Q: What does r2SCAN+rVV10 give for a (010)-oriented surface of NbCoGe (Pnma) (5.6 Å thick film)?
A: The average DOS within approximately ±0.2 eV of the Fermi level is 1.099 states/eV per atom.

Task: estimate the LDA result for a substitutional niobium impurity at the silicon site in full-Heusler MnCo₂Si (site fraction 1/8).
Answer: average DOS within approximately ±0.4 eV of the Fermi level 0.567 states/eV per atom, spin polarization around the Fermi energy 12.57 %, total magnetization of the cell 40.8 Bohr magnetons and highest spin moment of any atom 3.091 Bohr magnetons

Q: What does PBEsol give for a neutral missing oxygen atom (site 7 of 8) in Cd₃Ga₂GeO₈ (Cm) (28-atom supercell, elemental reference states)?
A: The formation energy is 4.39 eV.

Task: estimate the SCAN result for BaMgBiH (P3m1).
Answer: effective mass of electrons 0.24 m0

Q: What does r2SCAN+D3(BJ) give for a (100)-oriented surface of Ga₃Al₂N₂P₃ (I4̄m2) (5.4 Å thick film)?
A: The VBM depth below vacuum is 4.75 eV.

Q: What does HSE06 give for mercury(II) molybdate (C2/c)?
A: The calculated largest spacing between adjacent energy levels near the Fermi level is 3.477 eV and the calculated energy of the lowest unoccupied state relative to the highest occupied state is 3.477 eV.

Q: What does SCAN+rVV10 give for Sn₄Hg₂Se₃Te₃ (Pm)?
A: The median optical transition energy E_med is 1.973 eV.

Q: What does r²SCAN give for a substitutional gallium impurity at the germanium site (site 2 of 2) in SiGe₂N₄ (P2₁/m) (site fraction 1/8)?
A: The lattice parameter a is 7.929 Å, the lattice parameter b is 3.018 Å, the unit cell dimension c is 7.916 Å, the avg. dopant–NN distance (4 neighbors) is 1.887 Å and the volumetric strain based on volume per atom is 0.957 %.

Task: estimate the r²SCAN result for a substitutional sodium impurity at the magnesium site in ordered Mg₀.₇₅Hg₀.₂₅S (P4̄3m) (site fraction 1/12).
Answer: lattice parameter a 5.751 Å, avg. dopant–NN distance (4 neighbors) 2.665 Å and volumetric strain based on volume per atom 1.413 %

Q: What does r2SCAN+SOC give for a (100)-oriented surface of ZrNb₂N (P4/nmm) (4.9 Å thick film)?
A: The average DOS within approximately ±0.2 eV of the Fermi level is 0.698 states/eV per atom.

Q: What does HSE06 give for a slab model of the (001) surface of YSc₂Te₄ (about 13 Å thick, orientation given in the ordered crystal's axes, with selenium in place of the outermost tellurium)?
A: The electron work function is 4.51 eV.

Q: What does LDA give for MgCuP (F4̄3m)?
A: The signed birefringence (n_ε − n_ω) is 0.000.

Task: estimate the HSE06 result for Hf₉Zr₃N₅F (Cm) (middle pair) (remark: doubtful: it includes the strain energy of another functional's geometry).
Answer: defect–defect interaction energy (negative if attractive) -0.025 eV

Q: What does EV93 give for a (112̄0)-oriented surface of MgPb₂S₂Se (P3m1) (8.1 Å thick film)?
A: The VBM depth below vacuum is 4.68 eV.

Q: What does r²SCAN give for NbMo₃Co₄Si₄ (Pm)?
A: The average bond length from Nb to its 11 closest atoms is 2.706 Å and the average bond length from Mo to its 11 closest atoms is 2.691 Å.

Q: What does r²SCAN give for the (10-10) surface of WCo (P63/mmc) (8.3 Å film)?
A: The electron work function is 4.84 eV.

Q: What does r²SCAN give for a (001)-oriented surface of ScRu₄Sn₆ (I4̄2m) (14.6 Å thick film)?
A: The electron work function is 4.75 eV.

Q: What does EAM (force field) give for TiPdAl (P6₃/mmc) (remark: without LO-TO splitting)?
A: The highest-frequency Γ mode without LO–TO splitting is 289 cm⁻¹.

Q: What does HISS+SOC give for SrAg₂S₂ (P3̄m1)?
A: The calculated smallest valence-to-conduction band gap at the same k-point is 2.313 eV.

Q: What does HSE06 give for the (110) surface of BaCaCdAsBi (Cmc21) (8.9 Å film)?
A: The calculated smallest valence-to-conduction band gap at the same k-point is 1.187 eV.

Task: estimate the r²SCAN result for a substitutional antimony impurity at the silicon site in CdSiN₂ (I4̄2d) (site fraction 1/8).
Answer: energy of substitution 5.82 eV

Q: What does HSEsol give for a neutral platinum antisite on the silver site (next to 4 Ag and 8 Pt) in Pt₅Ag₃ (Cmmm) (cell size N_atoms = 32)?
A: The average DOS within approximately ±0.4 eV of the Fermi level is 0.607 states/eV per atom.

Task: estimate the HSE06 result for a (101)-oriented surface of Ti₄Fe (I4/m) (11.0 Å thick film).
Answer: electron work function 3.22 eV

Q: What does r²SCAN give for Cs₅AuP₂ (R3̄m)?
A: The effective mass of electrons is 0.43 m0.